Simulation summary

compound, symmetry, case, theory, remark, result
amorphous SiO2 surface bearing 1.4 free OH groups per square nanometer, -, "etch step (*O)3Si(OH) + HCl(g) → (*O)2SiCl(OH) + *OH (HCl breaking the Si-O back bond), at the Si that starts bonded to O at 1.62, O at 1.64, O at 1.64 and O at 1.66 Å, whose 1.66 Å bond breaks, 1.45 nm² cell", r2SCAN+rVV10, "one patch of a glass that a learned potential made; one site of one small amorphous model; other bonds change too; the surface is metastable, as it has a lower form; charges from the smooth valence density", total Bader charge of the atoms that came from the gas (at the transition state) -0.04 e; total Bader charge of the atoms that came from the gas (with the products adsorbed) -0.05 e
amorphous InGaZnO4 with 6.9 OH per nm², -, "surface Ga atom (bonded to 3 O, and to Cl of the adsorbate; 1.2 Å below the adsorbate-free surface's top heavy atom) beside reacted SiHCl3 (split into Cl2HSi (on O) and Cl (on Ga)), coverage 0.86 per nm²", PBEsol ΔSCF on r2SCAN+rVV10 geometries, "its lab check passed, but had no case like this; one small patch, and a learned potential made the glass; the surface is metastable, as it has a lower form; other products may be lower", core-level Ga 2p3/2 binding-energy shift (relative to the substrate's own line) 0.75 eV
"aqueous conversion of [Co(C3H5NO2S)(H2O)3] (octahedral, quartet, ligand bound by 1 amine N, 1 carboxyl O and 1 thiol S) to [Co(C3H5NO2S)(H2O)2] (trigonal bipyramidal, quartet, ligand bound by 1 amine N, 1 carboxyl O and 1 thiol S)", -, "balanced by liquid water; ligand, in any protonation state: L-cysteinate", LC-ωPBE-D3(BJ)/SMD//B3LYP-D4 with no outer waters, not checked against measurements, standard Gibbs energy change at 25 °C -2.1 kJ/mol
amorphous Al2O3 film surface with an areal OH density of 7.2/nm², -, "reaction OH* + pyrrole → NC4H4* + H2O, 1.11 nm² cell", HSE06-D3(BJ)//r2SCAN+rVV10, not checked against measurements; one patch of a glass that a learned potential made; other bonds change too; the slab has a lower form, reaction energy (from the separated reactants to the adsorbed products) -0.11 eV; reaction energy (from the separated reactants to the separated products) 0.88 eV; desorption energy of the gaseous product 1.00 eV
HBr adsorbed on bare Mo(110), -, "coverage 0.89 per nm², intact", rev-vdW-DF2, "the same calculation in r2SCAN+rVV10 missed its lab check; at best metastable, as a reacted form is lower in r2SCAN+rVV10", adsorption energy (negative if bound) -0.52 eV
isolated slab with 6 metal-atom layers built from bulk P21/c HfO2 in the (100) orientation, -, with 1 × (O replaced by 2 F) on each face per 27 Å² cell, PBEsol on r2SCAN+rVV10 geometries, not checked against measurements, "surface energy (mean of both faces, relative to the crystal and free HF and H2O at 0 K) 0.45 J/m²; energy relative to the bulk monoclinic (P21/c) phase and free HF and H2O at 0 K 127.8 meV per cation; energy change from the bare film (per O replaced by 2 F, taking up HF and giving off H2O, negative if favorable) -2.315 eV; magnitude of the difference between its faces' vacuum levels 0.00 eV"
bare Rh(111), -, "surface Rh atom (bonded to 9 Rh, and to Hf of the adsorbate; level with the adsorbate-free surface's top heavy atom) beside the adsorbed product of the step Hf(NMe2)4 → Hf(NMe2)3* + NMe2*, coverage 1.01 per nm²", r2SCAN+rVV10, the product may have lower forms, shortest bond length Rh-Rh 2.64 Å; longest bond length Rh-Rh 2.79 Å; bond length Rh-Hf (to the adsorbate) 2.54 Å
F loss from WHF4⁺ to give WHF3⁺ in the gas phase, -, -, ωB97M-V//ωB97X-D3(BJ), not checked against measurements, dissociation energy at 0 K 4.50 eV
cation-codoped polar orthorhombic ZrO2 containing Sc (6.25% of cation sites) and Nb (6.25% of cation sites), -, "stress-free, one quasi-random Zr28Sc2Nb2O64 cell", r2SCAN+rVV10, -, volume per cation site 33.63 Å³; mean polar displacement of the anions from their fluorite sites 0.286 Å
clean copper (111) surface, -, "reaction MoCl5 → MoCl4* + Cl* at a full inhibitor layer of pyridine (bound by pyridine → C5H4N* + ½ H2; 4.7 per nm²), 1.48 nm² cell, gas at 10 Pa", transition-state theory on rev-vdW-DF2//r2SCAN+rVV10, "not checked against measurements; a product has no bond to the surface, and might desorb; each molecule is taken to wait as the bound ion; from a constrained structure, not a true saddle; the inhibitors move aside, over an unknown barrier; the top may be a constrained point on the way into the layer; with estimated vibrations", log10 of the reverse rate constant in s⁻¹ (400 °C) 7.5
"ZrO2:Y (Pca2₁, 6.25% cation-site substitution, 1.56% of O sites vacant for charge balance)", -, "clamped to the polar phase's (001) plane at -1% biaxial strain, in its own lowest orientation, one quasi-random Zr30Y2O63 cell", r2SCAN+rVV10, -, mean Bader charge of Y 2.24 e; mean Bader charge of Zr 2.69 e; mean Bader charge of O -1.35 e
adsorbate-free Ru(0001), -, "Cl atom (in Cl3W; bonded to W, and to 2 Ru of the surface) of the adsorbed product of the step WCl4* → WCl3* + Cl* (earlier: WCl5 dissociates at its bond to Cl), coverage 0.99 per nm²", r2SCAN ΔSCF on r2SCAN+rVV10 geometries, "its lab check passed, but had no case like this; the product may have lower forms", "core-level Cl 2p3/2 binding energy (from the Fermi level, calibrated to one measured line) 199.00 eV"
O vacancy near the interface of HfO2 on SiO2 on Si(001), -, "0.9 Å into the amorphous SiO2 from interface 4, the lower (001) face of Si against SiO2, at a site bonded to 2 Si, Fermi level at the VBM of Si, against O2 molecules", DFT (r2SCAN), one site in one model; not converged with the cell's size; not checked against measurements, formation energy (charge +2) 6.49 eV
lutetium copper silicide LuCu2Si2, "I4/mmm, no. 139", r2SCAN structure, LAK + Boltzmann transport with a constant mean free path, not checked against measurements, "transverse orbital magnetoresistance Δρ/ρ (averaged over three axes, with field times mean free path at 100 T nm) 0.41 %; transverse orbital magnetoresistance Δρ/ρ (averaged over three axes, with field times mean free path at 1000 T nm) 18 %; longitudinal orbital magnetoresistance Δρ/ρ (averaged over three axes, with field times mean free path at 100 T nm) 0.16 %; longitudinal orbital magnetoresistance Δρ/ρ (averaged over three axes, with field times mean free path at 1000 T nm) 8.9 %"
gold, "Fm-3m, no. 225", "H–vacancy complex, H next to 3 Au, including the vacancy's formation, H taken from H2 gas", DFT (r2SCAN), not checked against measurements, solution energy (without zero-point energy) 1.01 eV; solution energy (with zero-point energy) 1.03 eV
reaction SiHCl3(g) + e⁻ → SiHCl2⁺(g) + Cl(g) + 2e⁻, -, -, CCSD(T)//ωB97X-D3(BJ), not checked against measurements, thermochemical threshold energy at 0 K 12.50 eV
clean tungsten (110) surface, -, "reaction Mo(cht)(CO)3 → C10H7MoO3* + H* (by C-H scission; Mo(cht)(CO)3 = tricarbonyl(cycloheptatriene)molybdenum) at a full inhibitor layer of trimethoxy(propyl)silane (bound by Si(nPr)(OMe)3 → SiC5H13O2* + CH2O* + ½ H2; 2.0 per nm²), less one molecule per cell,, 1.48 nm² cell", optB88-vdW//r2SCAN+rVV10, not checked against measurements; the reference layer relaxed to a lower form, "transition-state energy (relative to the separated reactants) -3.37 eV; activation barrier (from the adsorbed state) 1.41 eV; shift of the transition-state energy by the inhibitor (inhibited less uninhibited surface, each at its best site) 1.35 eV; reaction energy (from the separated reactants to the adsorbed products) -4.21 eV"
cubic BAs, F-43m, Cl on As's site, DFT (r2SCAN), -, Bader charge of the Cl atom (defect charge +2) -0.51 e; Bader charge of the Cl atom (defect charge +1) -0.61 e
otherwise H-covered 4H-SiC(000-1) with bilayer steps, -, "reaction C2H2(g) → C2H2* (addition to dangling bonds; one C atom bonds to the bare site) at a bare Si atom at a step's edge, a neighbouring Si bears H, 2.62 nm² cell", rev-vdW-DF2//r2SCAN+rVV10, r2SCAN+rVV10 missed its lab check on barriers; a lower path may exist, activation barrier (from the adsorbed state) 0.11 eV; transition-state energy (relative to the separated reactants) -0.12 eV; reverse barrier 0.96 eV; overall barrier (largest rise from any state to a later one) 0.11 eV
L12 Ir3V, -, -, r2SCAN + spin-orbit coupling, not checked against measurements, ballistic conductance per area (across the (001) plane) 0.690 ×10¹⁵ S/m²; ballistic conductance per area (across the (110) plane) 0.665 ×10¹⁵ S/m²; ballistic conductance per area (across the (111) plane) 0.680 ×10¹⁵ S/m²; ballistic conductance per area (mean over all planes) 0.675 ×10¹⁵ S/m²
the aqueous cleavage of the Al-O bond of [Al(OH)3-OSi(OH)3]⁻ (a cluster model of a silicate of Al) by HF2⁻, -, "3 further explicit waters, etchant at 1 mol/L, a path on which the metal first binds the new group", ωB97M-V/SMD//B3LYP-D4, "this method missed its lab check; the change with temperature is unreliable; continuum solvation is poor at so high a charge; the metal has fewer neighbors than in many solids, so may react far more easily than its film; the metal may hold too few waters; ωB97M-V's barriers on metals are below measured ones; forms with a further bridge, which can be much lower, were left out", "Gibbs energy barrier at 80 °C (largest rise from the reactants or any minimum reached first) 44.2 kJ/mol; log10 of the Eyring rate per bond in s⁻¹ (80 °C, 1 mol/L of etchant) 6.3"
reaction Si(CH3)3(N(C(CH3)(NCH3))(CH3))* → Si(CH3)2(N(C(CH3)(NCH3))(CH3))* + CH3* on Ir(111), -, -, harmonic transition-state theory on r2SCAN+rVV10//rev-vdW-DF2, the same calculation in rev-vdW-DF2 missed its lab check on barriers, "log10 of the forward rate constant in s⁻¹ (200 °C) 5.9; log10 of the forward rate constant in s⁻¹ (300 °C) 6.9; log10 of the forward rate constant in s⁻¹ (400 °C) 7.7; log10 of the backward rate constant in s⁻¹ (300 °C, per site at unit coverages) -4.8; log10 of the reaction probability per collision from the gas (300 °C) 0.0"
"hydroxylated monoclinic ZrO2(-111), with 4.5 bridging OH per nm², carrying the product of O-H* + MoO2Cl2 → O-MoO2Cl* + HCl", -, "reaction MoO2Cl* + H2 → (MoO2Cl·H2)* (with its H-H bond parted), 1.33 nm² cell", HSE06-D3(BJ)//r2SCAN+rVV10, not checked against measurements; the precursor's own reaction is doubtful, activation barrier (from the adsorbed state) 1.71 eV; transition-state energy (relative to the separated reactants) 1.51 eV
displacement of H2O from [Ru(H2O)6]³⁺ by C2H4N4 to form [Ru(C2H4N4)(H2O)5]³⁺ in aqueous solution, -, "ligand, in any protonation state: 3-amino-1,2,4-triazole", PBE0-D3(BJ)/SMD//B3LYP-D4 with 12 explicit outer waters, the same calculation in ωB97M-V/SMD missed its lab check; the method's mean absolute error on like measurements is 2.2 log units, log10 of the binding constant at 25 °C 9.5